DFT results

Within HSE06 + spin-orbit coupling, the InₓGa₁₋ₓP (x = 0.6875)–MgS₀.₅₆₂₅Se₀.₃₇₅Te₀.₀₆₂₅ heterointerface, (110) orientation, at the in-plane lattice constant of In₀.₆₈₇₅Ga₀.₃₁₂₅P is found to have a ΔE_v (In₀.₆₈₇₅Ga₀.₃₁₂₅P relative to MgS₀.₅₆₂₅Se₀.₃₇₅Te₀.₀₆₂₅) of 1.287 eV, a calculated band gap E_g of In₀.₆₈₇₅Ga₀.₃₁₂₅P of 1.636 eV and a calculated band gap E_g of MgS₀.₅₆₂₅Se₀.₃₇₅Te₀.₀₆₂₅ of 3.501 eV. Within r²SCAN+rVV10, a Rh(001)/scheelite-type SrMoO₄(001) stack (remark: this method failed a lab check: a work of adhesion's change between two substrates) is found to have a work of separation of 1.06 J/m², a work of adhesion W_ad (at most 2γ_metal) of 1.06 J/m² and a contact angle (CA) of 131 degrees. α-SrBr₂(001) covered by PbFCl-type LaSF(001) was studied in r²SCAN+rVV10, where its work of separation equals 0.48 J/m², its d_min (film–substrate) equals 2.79 Å and its interface dipole equals 0.17 eV. Within HSE06 + spin-orbit coupling, the InₓGa₁₋ₓAs (x = 0.25)–InₓAl₁₋ₓAs (x = 0.875) heterointerface, (001) orientation, at the in-plane lattice constant of InP is found to have a ΔE_c (In₀.₈₇₅Al₀.₁₂₅As relative to In₀.₂₅Ga₀.₇₅As) of -0.058 eV, a ΔE_v (In₀.₂₅Ga₀.₇₅As relative to In₀.₈₇₅Al₀.₁₂₅As) of 0.049 eV, a calculated band gap E_g of In₀.₂₅Ga₀.₇₅As of 0.609 eV and a calculated band gap E_g of In₀.₈₇₅Al₀.₁₂₅As of 0.600 eV. I-42d CuGaTe2(110) on F-43m LiAlSi(110) was studied in r²SCAN+rVV10, where its work of separation equals 1.47 J/m², its d_min (film–substrate) equals 2.31 Å and its interface dipole equals 0.49 eV. Within r²SCAN+rVV10 with HSE06 band edges, the fcc Pt(100)/tetragonal PbClF(001) interface (remark: this method failed a lab check: a barrier's change between two metals on one substrate) is found to have a Schottky barrier Φ_p of 2.76 eV. Within r²SCAN+rVV10, cubic Na₂Se(110) covered by anti-ThCr2Si2-type Gd₂BiO₂(101) is found to have a d_min (film–substrate) of 2.24 Å and an interface dipole of -0.44 eV. P21/c Mg3P2O8(011) on R-3m RbNdS2(10-14) was studied in r²SCAN+rVV10, where its work of separation equals 0.49 J/m², its d_min (film–substrate) equals 2.33 Å and its interface dipole equals 1.22 eV.